Computed values

Calculations on Y₂IrNi (Amm2) with PBEsol yield a formation energy per atom of -0.60 eV/atom. Calculations on Co₃Pt₂Al (P4/mmm) with MS0 yield an average DOS within approximately ±0.2 eV of the Fermi level of 0.432 states/eV per atom, a spin polarisation of the electronic states near the Fermi level of -9.35 % and a largest on-site spin moment of 2.137 Bohr magnetons. With r2SCAN, we obtain for a P_C center in KC (I4₁/acd) (1 in 16) a total spin magnetic moment of the cell of 1 Bohr magnetons and a largest on-site spin moment of 0.241 Bohr magnetons. With PBEsol, we obtain for Cs₃K₂LiBi₂ (R3̄m) a formation energy per atom of -0.42 eV/atom. With r²SCAN+SOC, we obtain for an In_Sn center (next to 3 Si and 1 Sn) in Sn₃GeSi₁₂ (Cm) (1 in 9) (remark: doubtful: the average over energy may be far from the value at the Fermi level itself, and can even change the other way) an average DOS within approximately ±0.4 eV of the Fermi level of 0.068 states/eV per atom. Calculations on TaWN₂ (Pc) with HISS yield a calculated Eg of 0.00 eV. With LDA, we obtain for a Ga_Pt center (site 2 of 5) in Pt₅Cu₇ (P3m1) (6.67% Ga) an average DOS within approximately ±0.4 eV of the Fermi level of 0.486 states/eV per atom. With HSE06, we obtain for a neutral Zr_V center in Zr₂V₃W (R3̄m) (24-atom cell) an average DOS within approximately ±0.4 eV of the Fermi level of 1.058 states/eV per atom.